{"formula": "H-covered Si(001)-2×1, calculated in a cell of four dimers", "case": "reaction H* + H* → H2(g) (recombinative desorption) at the two atoms of one dimer (Si-H and Si-H), surface supercell of 1.18 nm²", "xc": "transition-state theory on rev-vdW-DF2//r²SCAN+rVV10", "remark": "r2SCAN+rVV10 missed its lab check on barriers", "log10 of the rate constant in s⁻¹ at 400 °C": -4.9, "log10 of the rate constant in s⁻¹ at 600 °C": -0.7, "log10 of the rate constant in s⁻¹ at 800 °C": 1.9, "log10 of the rate constant in s⁻¹ at 1000 °C": 3.8}
{"formula": "α-quartz silicon dioxide", "sg": "P3_221", "case": "Al_Si defect, charge +1, spin 1, about C2 symmetry, nucleus: Si with 4 O at 1.59 to 1.69 Å, 1.69 Å from the atom with the most spin, mean of 2 alike", "xc": "PBEsol on HSE06 geometries", "remark": "HSE06, which gave the structure, may spread the hole too far", "atomic spin population (Voronoi partitioning) [electrons]": -0.008}
{"formula": "bare TiC(100) versus amorphous SiO2 with 4.1 OH per nm²", "case": "initial uptake of HfCl4 after the inhibitor butanethiol (100 Pa; a full layer wherever it stays), precursor pressure of 10 Pa", "xc": "transition-state theory on optB88-vdW//r²SCAN+rVV10 (no better than guessing on published processes)", "remark": "r2SCAN+rVV10 missed its lab check on sticking probabilities; first steps on ideal surfaces, not a film's selectivity; one patch of a glass that a learned potential made; the slab has a lower form; this approach missed its lab check on selectivity", "decades of uptake selectivity, TiC(100) over SiO2, at 150 °C": 0.0, "decades of uptake selectivity, TiC(100) over SiO2, at 250 °C": 0.0, "decades of uptake selectivity, TiC(100) over SiO2, at 350 °C": 0.1}
{"formula": "TiSi2", "sg": "Fddd", "case": "C54 structure, axes b < a < c, in compression along [010], other stresses relaxed", "xc": "RPBE", "σ_true (compression positive) at compressive strain ε = 12% [GPa]": 43.8}
{"formula": "InGaZnO4 (IGZO)", "sg": "P2/m", "case": "(O_i–Mg_Zn) defect complex, Ga and Zn ordered in rows, charge +1, spin 1/2, about Cs symmetry, nucleus: O with 1 O at 1.33 Å, 1 Mg at 2.12 Å and 1 In at 2.23 Å, part of the defect and with the most spin, mean of 2 alike", "xc": "HSE", "remark": "the sign means little, as η is near 1", "electric quadrupole interaction constant eQV_zz/h of O-17 [MHz]": 14.2, "EFG asymmetry parameter η": 0.96}
{"formula": "Ru (ruthenium metal)", "sg": "Fm-3m", "case": "[100] tensile deformation with full transverse and shear relaxation", "xc": "r²SCAN", "remark": "past the first instability in r2SCAN", "minimum phonon frequency over q-points commensurate with a small supercell at a tensile strain of 7.5% (excluding acoustic modes at Γ, imaginary given as negative) [THz]": -1.27, "minimum phonon frequency over q-points commensurate with a small supercell at a tensile strain of 12.5% (excluding acoustic modes at Γ, imaginary given as negative) [THz]": -3.17, "minimum phonon frequency over q-points commensurate with a small supercell at a tensile strain of 20% (excluding acoustic modes at Γ, imaginary given as negative) [THz]": -4.28}
{"formula": "amorphous Si3N4 with 4.3 NH2 and 4.3 NH per 100 Å² of surface", "case": "reaction [C2H3O2]* + Mo(PhEt)2 → [C2H3O2]Mo(PhEt)* + PhEt (Mo(PhEt)2 = bis(ethylbenzene)molybdenum) at a full inhibitor layer of acetic acid (bound by AcOH + NH2* → C2H3O2* + NH3; 4.3 per nm²), less one molecule per cell,, supercell area of 1.16 nm²", "xc": "r²SCAN+rVV10", "remark": "not checked against measurements; its edge-sharing tetrahedra may be unusually reactive; one patch of a glass that a learned potential made; the slab has a lower form", "overall reaction energy, separated reactants to separated products [eV]": 0.34}
{"formula": "[Zr(OH)2(H2O)6]²⁺(aq)", "case": "DD-8 geometry, singlet", "xc": "B3LYP-D4/C-PCM with no outer waters", "oxygen–hydrogen bond length for the most positive hydrogen [angstrom]": 0.972, "ZPE correction [kJ mol⁻¹]": 458.8, "zirconium coordination number (CN)": 8}
{"formula": "oxidation of Si(GeH3)2(SiH3)-H (a cluster analogue of SiGe) at its Si-H bond by ethaneperoxoic acid in aqueous media", "case": "etchant conc. 1 M, single-step oxidation, 3 added explicit H₂O", "xc": "ωB97M-V/C-PCM//B3LYP-D4", "remark": "this method missed its lab check", "G_rel of the reactant complex (RC) at 25 °C, with the infinitely separated reactants set to zero [kJ mol⁻¹]": 37.7, "Gibbs free energy of the product complex relative to the separated reactants at 25 °C [kJ mol⁻¹]": -376.1}
{"formula": "gas-phase reaction HfCp2Cl2 + SiH(OSiH3)3 → Hf(Si(OSiH3)3)CpCl2 + CpH", "case": "second reactant: a molecular model of a hydride; surface modeled: silica", "xc": "transition-state theory with Eckart tunneling on r²SCAN-D4//ωB97X-D3(BJ)", "remark": "not checked against measurements", "log10(k∞/cm³ molecule⁻¹ s⁻¹) at 100 °C": -48.7, "log10(k∞/cm³ molecule⁻¹ s⁻¹) at 200 °C": -41.9, "log10(k∞/cm³ molecule⁻¹ s⁻¹) at 300 °C": -37.5, "log10(k∞/cm³ molecule⁻¹ s⁻¹) at 400 °C": -34.3}
{"formula": "single antimony adatom at a close-packed step of Mo(110)", "xc": "transition-state theory on RPBE with r²SCAN+rVV10's prefactor", "remark": "the same calculation in r2SCAN+rVV10 missed its lab check on barriers", "per-path rate constant for adatom hopping on the terrace at 25 °C [s⁻¹]": 850, "per-path rate constant for adatom hopping on the terrace at 100 °C [s⁻¹]": 64000, "per-path rate constant for adatom hopping on the terrace at 250 °C [s⁻¹]": 8.9e+06, "per-path rate constant for adatom hopping on the terrace at 400 °C [s⁻¹]": 1.4e+08}
{"formula": "monoclinic hafnium dioxide", "sg": "P2_1/c", "case": "Lu_Hf defect, spin-polarized, total moment 2 μB at charge state +1 and 1 μB at charge state 0", "xc": "DD-r²SCAN", "remark": "the same atoms are lower as another defect; the host itself traps this carrier about as well", "(1+/0) thermodynamic transition level above the valence band edge [eV]": 0.75, "(1+/0) thermodynamic transition level below the conduction band edge [eV]": 5.83}
{"formula": "bare amorphous Al2O3", "case": "surface Al atom (bonded to 3 O, and to C of the adsorbate; 0.2 Å below the adsorbate-free surface's top heavy atom) beside reacted AlMe2Cl (split into C2H6Al (on Al and O) and Cl (on Al)), coverage 0.90 per nm²", "xc": "r²SCAN ΔSCF on r²SCAN+rVV10 geometries", "remark": "its lab check passed, but had no case like this; one small patch, and a learned potential made the glass; other products may be lower", "Al 2p3/2 CLS relative to the substrate component [eV]": 0.31, "initial-state contribution to the substrate-referenced aluminum 2p3/2 binding-energy shift [eV]": 0.12, "core-hole screening contribution to the Al 2p3/2 BE shift relative to the substrate signal [eV]": 0.19}
{"formula": "monoclinic zirconium oxide", "sg": "P2_1/c", "case": "(V_Zr–Cl_O) defect complex, net charge -3, at the O lattice position having 3 Zr atoms 2.05 to 2.16 Å away", "xc": "r²SCAN", "remark": "such values missed their lab check", "initial-state O 1s core-level binding energy shift relative to the pristine crystal for an atom 2.4 Å from the defect center [eV]": -1.19, "initial-state O 1s core-level binding energy shift relative to the pristine crystal for an atom 2.5 Å from the defect center [eV]": -1.04, "initial-state O 1s core-level binding energy shift relative to the pristine crystal for an atom 2.6 Å from the defect center [eV]": -1.07, "initial-state O 1s core-level binding energy shift relative to the pristine crystal for an atom 2.7 Å from the defect center [eV]": -1.17, "initial-state O 1s core-level binding energy shift relative to the pristine crystal for an atom 2.9 Å from the defect center [eV]": -1.10, "initial-state O 1s core-level binding energy shift relative to the pristine crystal for an atom 3.2 Å from the defect center [eV]": -0.98}
{"formula": "gas-phase dissociation GeHMeCl → GeMeCl + H", "xc": "r²SCAN-D4//ωB97X-D3(BJ)", "remark": "not checked against measurements", "0 K bond dissociation energy [eV]": 1.96}